Calculated properties

Within DFT (LDA), wurtzite BP (-1.6% [11-20] uniaxial strain) is found to have an energy difference ΔE with respect to the unstrained lattice of 4.017 meV per atom and a stress along the uniaxial loading direction (positive for tension) of -6.943 GPa.
GaInS2 [R3m] (uniaxial [0001] strain of +1%, laterally clamped) was studied in rVV10, where its energy difference ΔE with respect to the unstrained lattice equals 0.291 meV per atom and its stress along the uniaxial loading direction (positive for tension) equals 0.358 GPa.
Zn2MgO3 [I-4m2] (+2% biaxial strain in (001), no Poisson relaxation) was studied in PBEsol+U, where its energy difference ΔE with respect to the unstrained lattice equals 7.551 meV per atom and its average in-plane normal stress (+ tensile, − compressive) equals 5.461 GPa.
AlAgMg2Se4 [I-42m] (+1.6% isotropic strain within the (001) plane) was studied in DFT-PBEsol, where its energy difference ΔE with respect to the unstrained lattice equals 1.803 meV per atom and its average in-plane normal stress (+ tensile, − compressive) equals 0.710 GPa.
Within rev-vdW-DF2, 3R-WS2 [R3m] (-0.5% [11-20] uniaxial strain) is found to have an energy difference ΔE with respect to the unstrained lattice of 0.355 meV per atom and a stress along the uniaxial loading direction (positive for tension) of -1.164 GPa.
Within MACE-MPA-0 (machine-learned potential), CaGe4O9 [C2] (+1% isotropic strain within the (010) plane) is found to have an energy difference ΔE with respect to the unstrained lattice of 1.635 meV per atom and an average in-plane normal stress (+ tensile, − compressive) of 2.063 GPa.
In4S2Te3Se [P1] (+1% isotropic strain within the (010) plane) was studied in DFT-r2SCAN, where its energy difference ΔE with respect to the unstrained lattice equals 0.698 meV per atom and its average in-plane normal stress (+ tensile, − compressive) equals 0.334 GPa.
Within r2SCAN+SOC, Ba3As2P4N8O6 [P-1] (+2.4% [001] uniaxial strain) is found to have an energy difference ΔE with respect to the unstrained lattice of 3.853 meV per atom and a stress along the uniaxial loading direction (positive for tension) of 3.747 GPa.
Within PET-MAD-S 1.6+D3(BJ) (machine-learned potential), BeO [I4/m] (+4.5% isotropic strain within the (001) plane) is found to have an energy difference ΔE with respect to the unstrained lattice of 37.44 meV per atom and an average in-plane normal stress (+ tensile, − compressive) of 15.79 GPa.
Within MACE-MPA-0 (machine-learned potential), C11b AlCr2 [I4/mmm] (+0.8% isotropic strain within the (110) plane) is found to have an energy difference ΔE with respect to the unstrained lattice of 1.610 meV per atom and an average in-plane normal stress (+ tensile, − compressive) of 2.493 GPa.
Within DFT-r2SCAN, BeZn4SeTe4 [Imm2] (+0.75% biaxial strain in the (001) plane) is found to have an energy difference ΔE with respect to the unstrained lattice of 0.696 meV per atom and an average in-plane normal stress (+ tensile, − compressive) of 0.562 GPa.
α-Bi2SeO5 (+1.5% isotropic strain within the (001) plane) was studied in SevenNet-l3i5+D3(BJ) (machine-learned potential), where its energy difference ΔE with respect to the unstrained lattice equals 1.636 meV per atom and its average in-plane normal stress (+ tensile, − compressive) equals 1.047 GPa.
GaNiTa [F-43m] (-1% isotropic strain within the (001) plane) was studied in PET-OMat-S (machine-learned potential), where its energy difference ΔE with respect to the unstrained lattice equals 2.939 meV per atom and its average in-plane normal stress (+ tensile, − compressive) equals -3.030 GPa.
Within DFT-r2SCAN, ZnHg2Be2S5 [I-4m2] (-3.6% [110] uniaxial strain) is found to have an energy difference ΔE with respect to the unstrained lattice of 4.502 meV per atom and a stress along the uniaxial loading direction (positive for tension) of -1.966 GPa.
HP-Bi2O3 [P31c] (+0.8% isotropic strain within the (10-10) plane) was studied in CHGNet 0.3.0 (machine-learned potential), where its energy difference ΔE with respect to the unstrained lattice equals 0.396 meV per atom and its average in-plane normal stress (+ tensile, − compressive) equals 0.471 GPa.
chalcopyrite SnZnSb2 (+1.5% isotropic strain within the (110) plane) was studied in SevenNet-0+D3(BJ) (machine-learned potential), where its energy difference ΔE with respect to the unstrained lattice equals 1.806 meV per atom and its average in-plane normal stress (+ tensile, − compressive) equals 0.612 GPa.
ZnGaScO4 [R3m] (-0.75% isotropic strain within the (0001) plane) was studied in DFT-PBEsol, where its energy difference ΔE with respect to the unstrained lattice equals 1.194 meV per atom and its average in-plane normal stress (+ tensile, − compressive) equals -2.334 GPa.
Within Stillinger-Weber (force field), Zn3Cd3SeTe5 [P3m1] (+2% [0001] uniaxial strain) is found to have an energy difference ΔE with respect to the unstrained lattice of 2.500 meV per atom and a stress along the uniaxial loading direction (positive for tension) of 1.348 GPa.
AlIn4As4Sb [R3m] (under +2.25% shear between [1-100] and [11-20]) was studied in N12, where its energy difference ΔE with respect to the unstrained lattice equals 1.388 meV per atom and its shear stress σs equals 0.711 GPa.
Within DFT-PBEsol, Ta2O5 [Pmmn] (uniaxial [010] strain of +3%, laterally clamped) is found to have an energy difference ΔE with respect to the unstrained lattice of 13.47 meV per atom and a stress along the uniaxial loading direction (positive for tension) of 10.22 GPa.
Within DFT-PBEsol, GaAl6BN8 [P-4m2] (+2% biaxial strain in the (001) plane, other dimensions held) is found to have an energy difference ΔE with respect to the unstrained lattice of 11.16 meV per atom and an average in-plane normal stress (+ tensile, − compressive) of 8.835 GPa.
In3AlP4 [P-43m] (uniaxial [111] strain of -3%, laterally clamped) was studied in PET-MAD-S 1.6 (machine-learned potential), where its energy difference ΔE with respect to the unstrained lattice equals 8.947 meV per atom and its stress along the uniaxial loading direction (positive for tension) equals -4.008 GPa.
CuNiRuTa [Pmmm] (-2.4% isotropic strain within the (001) plane) was studied in PET-OMat-S (machine-learned potential), where its energy difference ΔE with respect to the unstrained lattice equals 20.79 meV per atom and its average in-plane normal stress (+ tensile, − compressive) equals -10.99 GPa.
Within PET-MAD-S 1.6 (machine-learned potential), V2ScYO8 [I-4] (+1.5% biaxial strain in (001), no Poisson relaxation) is found to have an energy difference ΔE with respect to the unstrained lattice of 5.905 meV per atom and an average in-plane normal stress (+ tensile, − compressive) of 5.449 GPa.